Computed values

the reaction SiI3OCH3* → CH3O* + SiI3* on Si-terminated HfSi(210) (axes b < c < a)
functional: optB88-vdW//rev-vdW-DF2
remark: the same calculation in rev-vdW-DF2 missed its lab check; an adsorbate has partly split; the path may rise further; it probably has a faster way to split; only an estimate, as no saddle converged
activation barrier relative to the adsorbed reactant: 0.23 eV